CoPd$_2$IrGe$_8$ (No. 5), at 3 GPa / DFT-LDA / density of states within about 0.4 eV of the Fermi energy 0.298 states/eV per atom
BaCa$_2$Ag$_3$O$_6$ (No. 12), keeping the BaSr$_2$Ag$_3$O$_6$ lattice / rSCAN / density of states within about 0.4 eV of the Fermi energy 0.164 states/eV per atom